| compound | system | functional | remark | result |
|---|---|---|---|---|
| Si(001)-2×1 surface without adsorbates | band of the rock of SiH2 bonded to Cl and Ge (one mode per cell) at the reacting site after the step SiH3Cl(g) → SiH2Cl* + H* (at neighbouring atoms of two dimers in one row (bare Si and bare Ge)), cell area 2.4 nm² | r2SCAN+rVV10 | the product may have lower forms | vibrational frequency in the harmonic approximation 476 cm⁻¹; harmonic vibrational frequency upon H-to-D isotopic substitution 366 cm⁻¹ |
| clean (0001) surface of ruthenium | band of the antisymmetric C-H stretch of CH3 bonded to Ru and Si (2 modes per cell) at the reacting site after the step SiHMe3 → SiMe3* + H*, cell area 1.0 nm² | PBEsol | such values missed their lab check in r2SCAN+rVV10; the product may have lower forms | harmonic vibrational frequency (intensity-weighted average) 3050 cm⁻¹ |
| amorphous SiO₂ with 4.1 OH/nm² | band of the C-C stretch of CH3 bonded to C (mixed with the N-C stretch of CH2 bonded to C and N; the lower in wavenumber of 2 such; one mode per cell) at the reacting site before the step (O)2Hf(NEtMe)2* + H2O → (O)2Hf(NEtMe)(OH)* + HNEtMe (earlier: Hf(NEtMe)4 binds at O-H and loses NEtMe as HNEtMe, then the grafted group loses NEtMe as HNEtMe to another O-H), cell area 1.5 nm² | r2SCAN+rVV10 | such values missed their lab check in r2SCAN+rVV10; one small patch, and a learned potential made the glass | vibrational frequency in the harmonic approximation 898 cm⁻¹; harmonic vibrational frequency upon H-to-D isotopic substitution 744 cm⁻¹ |
| wurtzite ZnO | complex formed by sodium incorporated on the zinc sublattice and sulfur incorporated on the oxygen sublattice, charge +1, C1 symmetry, local vibrational mode: the 2nd highest of 3 found about its light atoms, in a phonon gap | PBEsol at r2SCAN's lattice | its lab check passed, but had no case like this | vibrational frequency in the harmonic approximation 311 cm⁻¹ |